* La-for-Ti substitution in a monoclinic HfO2(010) stack with TiN(001) electrodes on both sides, 1.0 Å from the electrode's outer plane at interface 1, at a site bonded to 5 N + 1 O, 9.4×10¹³ per cm²: hybrid DFT (HSE06) (remark: one site in one model; includes a wider rearrangement of the stack; a hybrid's energy for a metal is a doubtful reference; not checked against measurements) formation energy E_form at the metal electrode's Fermi level (chemical potentials from dhcp La and hcp Ti) 0.81 eV
* gaseous SnCl2(CO), name: carbonyldichlorotin: ωB97M-V without VV10//ωB97X-D3(BJ) (remark: not checked against measurements) mean static electronic polarizability volume α′ 12.5 Å^3
* quartz (SiO2) in P3221, Mg–N complex (Mg_Si–N_O), charge +2, spin 1/2, about C1 symmetry, nucleus: Si with 4 O at 1.59 to 1.70 Å, 2.71 Å from the atom with the most spin: DD-PBE0 on HSE06 geometries N↑ − N↓ in the atom's Voronoi cell 0.004 electrons
* gas-phase DEA pathway of SnH2(OH)2 with SnH2(OH)⁻ as the ionic fragment and OH as the neutral fragment: CCSD(T)//ωB97X-D3(BJ) (remark: not checked against measurements) minimum energy thermochemically required for the reaction at 0 K 1.93 eV
* the reaction Ru(EtCp)(dmpd)* → Ru(dmpd)* + (EtCp)* on Ru(0001) precovered with 0.6 (EtCp) per nm², 1.59 nm² cell, dmpd: 2,4-dimethylpentadienyl: r2SCAN+rVV10//rev-vdW-DF2 (remark: the same calculation in rev-vdW-DF2 missed its lab check on clean surfaces' barriers; any barrier to entering the layer is left out; DFT didn't follow the whole path; the saddle is mainly another motion than the bond's breaking) apparent activation energy relative to the gas-phase reactant -0.47 eV
* removal of one chlorine atom from an isolated ZnCl2(C2H4) molecule to leave ZnCl(C2H4): B2GP-PLYP-D3(BJ)//ωB97X-D3(BJ) (remark: not checked against measurements) BDE(0 K) 4.19 eV
* amorphous GaZnO_x (Ga/Zn = 5/1), Zn atom (bonded to 4 O; 2.94 Å from the defect) at interstitial H (charge -1; as H on metal; nearest metals Ga at 1.7 Å, Ga at 2.0 Å, Ga at 2.5 Å, Zn at 2.9 Å and Ga at 3.1 Å): DFT (r2SCAN) (remark: such values missed their lab check; a learned potential made the glass; usually not the lowest form at this charge) electric quadrupole interaction constant C_Q(⁶⁷Zn) -23.7 MHz, EFG asymmetry parameter η 0.85
* amorphous HfO2 with 6.7 OH groups/nm², C atom (bonded to H and 2 O) of intact adsorbed HCOOH, coverage 0.84 per nm²: PBEsol ΔSCF on r2SCAN+rVV10 geometries (remark: not checked against measurements; one small patch, and a learned potential made the glass; at best metastable, as a reacted form is lower; less sure, as electrons probably drifted into a level that the hole pulls down) C 1s binding energy shift vs. gaseous HCOOH (reference C bonded to H and 2 O) -2.19 eV
* H-covered AlN(0001), reaction GaCl(g) → GaCl* (adsorption of a growth species), H on three top atoms in four, 1.00 nm² cell: ωB97M-V//r2SCAN+rVV10 (remark: not checked against measurements; includes a rearrangement of the surface; other bonds change too) adsorption energy E(surface + adsorbate) − E(surface) − E(free adsorbate) -2.54 eV
* V–Os pair (neutral atoms, isolated), lowest electronic state found, relative to the separate atoms: scalar-relativistic CCSD(T) (remark: not checked against measurements; lacks spin-orbit coupling, which matters here; less sure, as one determinant describes the pair poorly) V(r = 1.8 Å) -3.460 eV
* polar orthorhombic ZrO2 with both Ge substitution (6.25% of cation sites) and uncompensated O-site vacancies (1.56% of O sites), stress-free, one quasi-random Zr30Ge2O63 cell, uniform polarization reversal through the tetragonal structure: DFT (r2SCAN) (remark: the same calculation in r2SCAN+rVV10 missed its lab check; real films switch at far lower fields) theoretical intrinsic coercivity from the steepest slope of the polarization-reversal path, forward 7.5 MV/cm, intrinsic coercive field from the maximum slope of the switching path, backward 8.8 MV/cm
* clean Cu(111) surface, TaCl5 adsorbed on a full inhibitor layer of butanethiol (bound by BuSH → C4H9S* + ½ H2; 6.1 per nm²), less one molecule per cell,, 1.48 nm² cell: r2SCAN+rVV10 (remark: not checked against measurements) molecular E_ads, negative for exothermic adsorption -0.75 eV
* gas-phase reaction Ga(NH2)(NMe2)2 → Ga(NMe2)2 + NH2: ωB97M-V//PBE0-D3(BJ) in PySCF (remark: not checked against measurements) reaction enthalpy for bond cleavage at 298 K 375.1 kJ/mol
* monoclinic ZrO2 in P21/c, interstitial O, charge +2: DFT (r2SCAN) (remark: such values missed their lab check) O 1s initial-state CLS (binding-energy scale, perfect-crystal reference) of one atom at a distance of 2.8 Å from the defect centre 0.39 eV, O 1s initial-state CLS (binding-energy scale, perfect-crystal reference) of one atom at a distance of 3.0 Å from the defect centre 0.57 eV, O 1s initial-state CLS (binding-energy scale, perfect-crystal reference) of one atom at a distance of 3.1 Å from the defect centre 0.44 eV, initial-state ΔEB(O 1s), defective minus perfect crystal, for a single atom 3.2 Å from the defect centre (lower signed value of 2 site types there) 0.34 eV, initial-state O 1s core-level binding energy shift relative to the pristine crystal for an atom 3.2 Å from the defect center (higher value of 2 inequivalent site types at that distance) 0.43 eV, O 1s initial-state CLS (binding-energy scale, perfect-crystal reference) of one atom at a distance of 4.0 Å from the defect centre 0.61 eV
* reaction SiH3SiH2* → SiH3* + SiH2* on Si/Ti-terminated C54-TiSi2(131) (axes a < b < c): harmonic transition-state theory on rev-vdW-DF2 (remark: this method missed its lab check on barriers) log10 of the reverse rate constant in s⁻¹ at 300 °C, per site at unit coverages 6.2
* aqueous cleavage of the Si-O bond of Si(CH3)3-OSi(OH)3 (a cluster model of a silylated oxide or low-k film) by H2O2 (keeping its O-O bond), 3 further explicit waters, etchant at 1 mol/L, associative path: ωB97M-V/C-PCM//B3LYP-D4 (remark: this method missed its lab check; the change with temperature is unreliable) log10 of the Eyring rate constant per bond (s⁻¹) at 80 °C and 1 M etchant -11.7
* aqueous cleavage of the Al-O bond of [Al(OH)3-OSi(OH)3]⁻ (a cluster model of a silicate of Al) by H2O2 (keeping its O-O bond), 3 further explicit waters, etchant at 1 mol/L, a path on which the metal first binds the new group: LC-ωPBE-D3(BJ)/SMD//B3LYP-D4 (remark: this method missed its lab check; in ωB97M-V/SMD it lies below a neighboring minimum, so is no barrier from that side; includes the metal's uptake of water; the metal may hold too few waters; forms with a further bridge, which can be much lower, were left out) Gibbs free energy of TS3 (Al-O bond cleavage) relative to the separated reactants at 25 °C 56.6 kJ/mol
* reaction TiCl2(a) → TiCl(a) + Cl(a) on Al-terminated γ-TiAl(110): rev-vdW-DF2 (remark: this method missed its lab check) ETS − EIS, with the adsorbed reactant as initial state 0.88 eV
* amorphous In-Ga-Zn oxide (In:Ga:Zn = 1:3:6), O atom (bonded to 4 Zn; 3.03 Å from the defect) at an O vacancy holding two H (charge +2; as one H on metal and a hydroxyl; the missing O was bonded to 1 In, 1 Ga and 2 Zn; nearest metals Ga at 1.9 Å, Zn at 2.0 Å, Zn at 2.2 Å, In at 3.1 Å and Ga at 3.5 Å): DFT (r2SCAN) (remark: such values missed their lab check; a learned potential made the glass) NQCC C_Q for ¹⁷O -0.88 MHz, EFG asymmetry parameter η 0.29
* zinc-blende GaAs in F-43m, Ba on Ga's site, charge -1, Ba relaxed off the site: DFT (r2SCAN) d(Ba–As) for the 3 closest As neighboring Ba or its starting site 3.01 angstrom, interatomic distance between Ba and the 4th nearest of the arsenic atoms neighboring it or its starting position 3.03 angstrom
* gas-phase reaction GeMe3(SiH3) → GeMe3 + SiH3: ωB97M-V//PBE0-D3(BJ) reaction enthalpy for bond cleavage at 298 K 307.1 kJ/mol, reaction Gibbs free energy at 298 K and 1 bar 258 kJ/mol, reaction Gibbs free energy at 500 K and 1 bar 225 kJ/mol, reaction Gibbs free energy at 700 K and 1 bar 192 kJ/mol
* MoOF on the (321) surface of molybdenum: r2SCAN+rVV10//rev-vdW-DF2 (remark: the same calculation in rev-vdW-DF2 missed its lab check on binding energies) adsorption free energy in the harmonic approximation at 200 °C and 10 Pa -5.05 eV, adsorption free energy in the harmonic approximation at 300 °C and 10 Pa -4.75 eV, adsorption free energy in the harmonic approximation at 400 °C and 10 Pa -4.46 eV
* orthorhombic La3Tl5 in Cmcm, r2SCAN structure, axes b < a < c: hybrid DFT (HSE06) ballistic conductance per unit area across the (111) plane 0.235 ×10¹⁵ S/m²
* AlCl_ads → Al_ads + Cl_ads on the (0001) surface of cobalt: harmonic transition-state theory on rev-vdW-DF2 (remark: this method missed its lab check on barriers) log10 of the forward rate constant in s⁻¹ at 200 °C 5.0, log10 of the forward rate constant in s⁻¹ at 300 °C 6.3, log10 of the forward rate constant in s⁻¹ at 400 °C 7.2, log10 of the reverse rate constant in s⁻¹ at 300 °C, per site at unit coverages 10.7, log10 of the reactive sticking coefficient at 300 °C 0.0